Calculated properties

Q: What does PBEsol give for Pb3Sn3SeS5 (No. 8) ((100)-plane biaxial strain: -1.5%)?
A: The lowest zone-center optical phonon frequency (negative if imaginary) is 46.04 1/cm.

Q: What does SOGGA11 give for V3S4Se2 (No. 156)?
A: The magnetization M is 0.17 μB/atom.

Task: estimate the LDA result for Mg2CdO3 (No. 71).
Answer: V/N 10.5 A^3/atom

Task: estimate the PBEsol result for In3Ga4P6As (R3m) (+3% biaxial strain in the (0001) plane).
Answer: lowest zone-center optical phonon frequency (negative if imaginary) 34.75 1/cm

Task: estimate the PBEsol result for Cs2SCl4IBr (I4mm).
Answer: effective mass of electrons 0.40 m0

Task: estimate the GFN1-xTB (tight binding) result for 3R-NbSe2 (remark: doubtful: it relaxed to a cell whose proportions differ from the given one's by over 8%).
Answer: N(E) within ~0.4 eV of EF 1.120 states/eV per atom

Q: What does HSE06 give for BaCuSn3 (I4mm) (remark: without LO-TO splitting)?
A: The highest optical phonon frequency at Γ is 166 1/cm.

Task: estimate the r²SCAN result for ScPt6Al (No. 123).
Answer: V/N 15.2 A^3/atom